* ReAgKBrCl5 in P1, triclinic: MACE-MPA-0 (machine-learned potential) heat of formation -0.99 eV/atom